Computed values

When rhombohedral PN₉ (R3̄, no. 148) is calculated with r2SCAN+D3(BJ), the directional harmonic mean hole mass ⟨1/m_h*⟩⁻¹ is 4.388 mₑ. We ran rSCAN on monoclinic AgBi₂S₃Cl (P2₁/m, no. 11) (-2% biaxial strain in the (001) plane) and found that its directional harmonic mean hole mass ⟨1/m_h*⟩⁻¹ is 0.501 mₑ. We ran DFT (LDA) on rhombohedral Ag₃AsO₃ (R3c, no. 161) (+0.75% biaxial strain in the (0001) plane) and found that its directional harmonic mean hole mass ⟨1/m_h*⟩⁻¹ is 1.229 mₑ, its strain energy is 0.587 meV/atom and its avg. in-plane stress (+ = tension) is 0.895 GPa. When monoclinic C₃F₃BrN₂S₃ (P2₁/m, no. 11) (on the lattice of C3H3BrN2S3) is calculated with DFT (LDA) (remark: doubtful), the directional harmonic mean hole mass ⟨1/m_h*⟩⁻¹ is 1.940 mₑ. We ran SOGGA on CdZrO3 (Pnma) (remark: doubtful) and found that its directional harmonic mean hole mass ⟨1/m_h*⟩⁻¹ is 4.148 mₑ. When monoclinic Cs₂H₂Te (C2/c, no. 15) (+1% biaxial strain in the (010) plane) is calculated with MS-PBEl (remark: doubtful), the directional harmonic mean hole mass ⟨1/m_h*⟩⁻¹ is 2.643 mₑ. We ran HSE06+D3(BJ) on monoclinic C₁₂H₁₆CdN₂S₈ (C2/m, no. 12) (remark: doubtful) and found that its directional harmonic mean hole mass ⟨1/m_h*⟩⁻¹ is 2.909 mₑ. We ran vdW-DF on monoclinic KAuCdS₂ (P2/c, no. 13) (+1% uniaxial strain along [100]) and found that its directional harmonic mean hole mass ⟨1/m_h*⟩⁻¹ is 0.985 mₑ. We ran vdW-DF on tetragonal GaAl₄As₅ (I4̄m2, no. 119) and found that its directional harmonic mean hole mass ⟨1/m_h*⟩⁻¹ is 0.227 mₑ. When cubic NaSrHgBi (F4̄3m, no. 216) (-4.5% biaxial strain in the (001) plane) is calculated with DFT-r2SCAN (remark: doubtful), the directional harmonic mean hole mass ⟨1/m_h*⟩⁻¹ is 0.157 mₑ. We ran vdW-DF2 on rhombohedral Ba₂NCl (R3̄m, no. 166) and found that its directional harmonic mean hole mass ⟨1/m_h*⟩⁻¹ is 2.430 mₑ. When orthorhombic BaSc₂B₂O₇ (Cmcm, no. 63) is calculated with r2SCAN-L, the directional harmonic mean hole mass ⟨1/m_h*⟩⁻¹ is 2.495 mₑ. When rhombohedral CaY₂ZrO₆ (R3, no. 146) (+6.75% shear strain between [0001] and [11-20]) is calculated with DFT-PBEsol (remark: doubtful), the directional harmonic mean hole mass ⟨1/m_h*⟩⁻¹ is 2.426 mₑ. When monoclinic Sc₃GaAl₂N₆ (Cm, no. 8) is calculated with BLYP, the directional harmonic mean hole mass ⟨1/m_h*⟩⁻¹ is 0.630 mₑ. When a two-dimensional crystal of Hf₄ZrSe₁₀ (+3% biaxial strain in its plane) is calculated with DFT-PBEsol, the directional harmonic mean hole mass ⟨1/m_h*⟩⁻¹ is 0.178 mₑ, the strain energy is 17.71 meV/atom and the avg. in-plane σ_2D (tension > 0) is 2.235 N/m. When CsCrTe2 (R3m) (+0.5% biaxial strain in the (0001) plane) is calculated with DFT-r2SCAN, the directional harmonic mean hole mass ⟨1/m_h*⟩⁻¹ is 0.701 mₑ, the largest local magnetic moment (spin contribution) is 3.418 Bohr magnetons, the strain energy is 0.321 meV/atom and the avg. in-plane stress (+ = tension) is 0.340 GPa. When monoclinic YSc₂In₂N₅ (C2/c, no. 15) is calculated with DFT-PBEsol (remark: doubtful), the directional harmonic mean hole mass ⟨1/m_h*⟩⁻¹ is 0.864 mₑ. We ran r2SCAN+rVV10 on rhombohedral Ba₂SBr₂ (R3̄m, no. 166) and found that its directional harmonic mean hole mass ⟨1/m_h*⟩⁻¹ is 1.219 mₑ, its isotropic shear modulus μ (Hill approximation) is 9.05 GPa, its Young's modulus (Voigt–Reuss–Hill average) is 23.45 GPa, its elastic stiffness constant C11 is 43.40 GPa and its elastic stiffness constant C12 is 14.79 GPa. We ran GFN1-xTB (tight binding) on triclinic CuAgZnBr₄ (P1, no. 1) (P1 order with 67% unlike pairs) (remark: doubtful) and found that its directional harmonic mean hole mass ⟨1/m_h*⟩⁻¹ is 3.394 mₑ. We ran DFT-PBEsol on SrPbMo2O8 (I-4) and found that its directional harmonic mean hole mass ⟨1/m_h*⟩⁻¹ is 1.973 mₑ. We ran DFT-r2SCAN on orthorhombic Zn₆Hg₂S₆TeSe (Imm2, no. 44) (+0.8% biaxial strain in the (001) plane) and found that its directional harmonic mean hole mass ⟨1/m_h*⟩⁻¹ is 0.295 mₑ, its strain energy is 0.589 meV/atom and its avg. in-plane stress (+ = tension) is 0.560 GPa. We ran DFT-PBEsol on Rb3KZn2Pb2 (Pm) (-0.75% biaxial strain in the (001) plane) (remark: doubtful: the gap is so narrow that the bands may be inverted) and found that its directional harmonic mean hole mass ⟨1/m_h*⟩⁻¹ is 0.980 mₑ. We ran MS-PBEl on trigonal Ba₃SrNb₂O₉ (P3̄m1, no. 164) (remark: doubtful) and found that its directional harmonic mean hole mass ⟨1/m_h*⟩⁻¹ is 1.849 mₑ. We ran TASK on pyrite-type GeN₂ (Pa3̄, no. 205) and found that its directional harmonic mean hole mass ⟨1/m_h*⟩⁻¹ is 0.460 mₑ and its median ħω of optical transitions is 9.872 eV. When triclinic Li₄B₄TeSSe₆ (P1, no. 1) is calculated with DFT-r2SCAN, the directional harmonic mean hole mass ⟨1/m_h*⟩⁻¹ is 0.401 mₑ. We ran PBEsol+D3(BJ) on HgGaBr4 (P-1) and found that its directional harmonic mean hole mass ⟨1/m_h*⟩⁻¹ is 1.557 mₑ. When rhombohedral CS₂ (R3̄c, no. 167) (at 1 GPa) is calculated with r2SCAN+D3(BJ), the directional harmonic mean hole mass ⟨1/m_h*⟩⁻¹ is 1.720 mₑ and the median ħω of optical transitions is 4.397 eV. When triclinic BaAg₂HfTeS₂Se (P1, no. 1) is calculated with DFT-r2SCAN (remark: doubtful), the directional harmonic mean hole mass ⟨1/m_h*⟩⁻¹ is 0.705 mₑ. When orthorhombic CH₄N₂Se (Pnma, no. 62) is calculated with OFR2 (remark: doubtful), the directional harmonic mean hole mass ⟨1/m_h*⟩⁻¹ is 1.422 mₑ. When AgInOS (P21/c) (on the lattice of AgGaOS) is calculated with GAM, the directional harmonic mean hole mass ⟨1/m_h*⟩⁻¹ is 2.842 mₑ and the median ħω of optical transitions is 5.040 eV. We ran DFT-HSE06 on tetragonal LuInH₄F₂ (I4/mmm, no. 139) (remark: doubtful) and found that its directional harmonic mean hole mass ⟨1/m_h*⟩⁻¹ is 0.501 mₑ. When tetragonal Sr₃Al₂O₆ (I4/mmm, no. 139) (-1.2% biaxial strain in the (100) plane) is calculated with DFT-r2SCAN, the directional harmonic mean hole mass ⟨1/m_h*⟩⁻¹ is 1.083 mₑ, the strain energy is 2.419 meV/atom and the avg. in-plane stress (+ = tension) is -2.393 GPa.